DFT results

DFT (PBE) predicts that CaHgSTe (P4/mmm) (at 1.5 GPa) (remark: doubtful) has a density of states within about 0.2 eV of the Fermi level of 0.174 states/eV per atom.
DFT (PBE) gives CoMn2Rh (Fm-3m) a density of states within about 0.2 eV of the Fermi level of 0.697 states/eV per atom, a mean Fermi velocity of 3.342 10⁵ m/s, a spin polarisation near the Fermi level of 79.44 % and a largest spin moment on one atom of 3.073 μB.
LDA (VWN) predicts that AgNiRu6 (P-6m2) (on the lattice of Co6AgNi) has a density of states within about 0.2 eV of the Fermi level of 1.193 states/eV per atom.
DFT-LDA gives CoFePd (P3m1) a density of states within about 0.2 eV of the Fermi level of 1.230 states/eV per atom, a mean Fermi velocity of 2.364 10⁵ m/s, a spin polarisation near the Fermi level of -69.95 % and a largest spin moment on one atom of 2.641 μB.